Simulation summary

According to DD-r²SCAN, the Os_i defect in Si (elemental silicon) (charge-state-specific ground-state geometry) has an isotropic elastic dipole in charge state 0 (positive for lattice expansion) of 0.7 eV.